Computed values

Measurements on MoO3 (Pnma) find a density of 4.696 g/cm³ (299 K). r²SCAN+U predicts that beta′-MoO₃ (space group P2₁/c, no. 14) has a density ρ of 4.47 g/cm^3 and an energy relative to competing phases of -37 meV per atom. r²SCAN+rVV10 predicts that MgBeSe2 (space group P-4m2) has a bulk modulus B_0 of 64 GPa. r²SCAN+rVV10 predicts that CrVO₂(OH)₂ (space group Pmn2₁, no. 31) has a maximum local moment m_max of 2.43 μ_B, a net magnetization of 0.88 T and a ferromagnetic stabilization energy relative to the lowest competing magnetic order of 3 meV per magnetic atom. r²SCAN+U gives Fe₄B₆O₁₃ (space group Cc, no. 9) a frequency of the lowest-lying optical mode of 72 1/cm. a thermal average over PBEsol's bands (fitted to HSE06's) predicts that SiP (space group P6₃/mmc, no. 194) (carriers: holes) has a hole conductivity effective mass (HSE06 bands) of 0.502 mₑ. G₀W₀@r²SCAN (with r²SCAN's spin-orbit coupling added) predicts that tetragonal BaTiO₃ has a lowest direct bandgap relative to the fundamental bandgap (one-shot GW with spin-orbit interaction) of 0.46 eV. r²SCAN gives the (001) surface of ScPtZn (space group Cmcm) a work function φ of 3.97 eV. r²SCAN predicts that HgCdAs₂P₂ (space group P4₁, no. 76) has a density ρ of 5.78 g/cm^3, an energy relative to competing phases of 39 meV per atom and a cohesive energy of 2.40 eV/atom. r²SCAN gives ScHfN₂ (space group I4₁/amd, no. 141) a bulk modulus B_0 of 251 GPa. r²SCAN gives Fe₂IrAu₅ (space group P4/mmm, no. 123) a heat of formation of -0.03 eV/atom. r²SCAN+rVV10 gives Rb₂As₃ (space group Fmmm, no. 69) (remark: without LO-TO splitting) a highest Γ-point phonon frequency of 287 1/cm. phonons alone in r²SCAN, at 300 K predicts that MgAg₃ (space group P6₃/mmc, no. 194) (spin-orbit: if heavy) has a phonon-limited electrical resistivity at 300 K (r2SCAN, including any spin-orbit correction) of 3.27 micro-ohm cm and a r2SCAN electron mean free path at 300 K, including any spin-orbit correction of 32.2 nm. r²SCAN+D4 predicts that NbSI₂ (space group P1, no. 1) has an exfoliation energy per unit area of 11.8 meV Å⁻². r²SCAN+D4 predicts that Li₂CuGaF₆ (space group Pnnm, no. 58) has a net magnetization of 0.00 μ_B/atom. strained cells' levels (r²SCAN, without spin-orbit coupling) predicts that KTl₃Cu₄O₄ (space group Cm, no. 8) (temperature: 300, bands: hse06, carriers: holes, doping: 19) has a valence-band deformation potential of 1.2 eV. r²SCAN+rVV10 predicts that a (001)-oriented surface of Ag₂Mg₅Cd₃I₁₈ (space group P1, no. 1) has a surface energy γ of 0.13 J/m2. derived from AMSET without the carriers' screening of phonons (r²SCAN's bands fitted to HSE06's, with spin-orbit coupling), and from the phonons' Boltzmann equation (r²SCAN) predicts that CaMg₄SnBi₂ (space group Amm2, no. 38) has a peak n-type ZT at 900 K with the lattice thermal conductivity scaled from 300 K of 0.96. HSE06 predicts that Bi₂HfO₄Se (space group P2₁/c, no. 14) has a calculated E_g (direct) of 2.31 eV. r²SCAN gives Cu₃Ga₃Al₄ (space group Im3̄m, no. 229) a cell volume per atom of 15.7 Å^3/atom. HSE06 gives HgCdTe₂ (space group R3m, no. 160) a calculated E_g of 0.54 eV. r²SCAN gives Ba₂AgScO₄ (space group P4/mmm, no. 123) a net magnetization of 0.00 μ_B/atom. r²SCAN+rVV10 gives Mo₂Te₃Se (space group Pm, no. 6) a cell volume per atom of 24.6 Å^3/atom. r²SCAN+rVV10 gives KNa₃InGa₃BiSb₁₅ (space group Pm, no. 6) a bulk modulus B_0 of 26 GPa. r²SCAN, quasi-harmonic to first order predicts that MnCoB2 (space group Pmn21) has a direction-averaged linear expansion coefficient α_L(300 K) computed with the r2SCAN functional of 8.6 ppm/K, a r²SCAN mean coefficient of linear thermal expansion (CLTE) between 300 and 1000 K of 10.6 ppm/K, a r2SCAN-calculated mean Grüneisen constant at 300 K of 1.65 and a thermal pressure coefficient αK_T at 300 K calculated with r²SCAN of 6.22 MPa/K.